Calculated properties

Formula, Space group, Theory, Result
Zr5CuIn4, P4/mmm, DFT (r2SCAN), bulk modulus B0 104 GPa
YCuF5, C2/c, r²SCAN+U, distance between the nearest copper and fluorine atoms 1.87 Å; distance between the nearest yttrium and fluorine atoms 2.16 Å
LuAg2, I4/mmm, DFT (r2SCAN), maximum ρλ over the transport axes 17.2 ×10⁻¹⁶ Ω m²
Ti2PdAu6, C2/m, DFT (r2SCAN), "plasma energy ħω_p 2.94 eV; root-mean-square Fermi velocity 3.19 ×10⁵ m/s; product of resistivity and mean free path 19.7 ×10⁻¹⁶ Ω m²; smallest intraband plasma frequency 2.05 eV; ωp,max 3.68 eV; product of resistivity and electron mean free path along the most favourable axis 12.6 ×10⁻¹⁶ Ω m²"
Zr5Si3N, P63/mcm, DFT (r2SCAN), interband part of Im ε(ω) at a photon energy of 3 eV 17; interband part of Im ε(ω) at a photon energy of 5 eV 12
CaLaMgNbO6, Cm, r²SCAN shifted to the HSE06 gap, "absorption threshold for vertical transitions at α = 1 μm⁻¹ 5.31 eV; theoretical energy difference ΔE (absorption onset minus band gap) 0.14 eV; absorption threshold for vertical transitions at α = 10 μm⁻¹ 5.51 eV; direct absorption coefficient at 589 nm 0.00 per μm; ideal solar cell efficiency η (thickness L = 0.5 μm, direct absorption) 0.0 %"
SrAu2Si2, I4/mmm, DFT (r2SCAN), absorption cross section per unit volume of a small sphere in water from 400 to 700 nm 17 μm²/μm³; absorption cross section per unit volume of a small sphere in water from 700 to 1350 nm 8.4 μm²/μm³
TlRaIO6, P312, r²SCAN shifted to the HSE06 gap, static index of refraction (electronic only) 1.87; clamped-ion dielectric permittivity ε(∞) 3.49; real refractive index (589 nm) 1.91; double refraction at long wavelengths 0.068; optical anisotropy Δn (589 nm) 0.076; Abbe number 27
Ca3Ag4Zn4, C2/m, DFT (r2SCAN), interband part of Im ε(ω) at a photon energy of 3 eV 3.3; interband part of Im ε(ω) at a photon energy of 5 eV 3.5
C24H20N2O6, P-1, r²SCAN+rVV10, mean C Bader volume 9.9 Å3; mean H Bader volume 5.2 Å3; mean O Bader volume 16.6 Å3; mean N Bader volume 14.7 Å3
FeCo3Ga2, P4/mmm, DFT (r2SCAN), Fe 3d partial density of states at the Fermi level per eV per Fe atom 0.089; Co 3d partial density of states at the Fermi level per eV per Co atom 0.44; Ga 4s partial density of states at the Fermi level per eV per Ga atom 0.021; Ga 4p partial density of states at the Fermi level per eV per Ga atom 0.14
CsLiYBr5, C2/c, r²SCAN+rVV10, electron effective mass m* 1.80 mₑ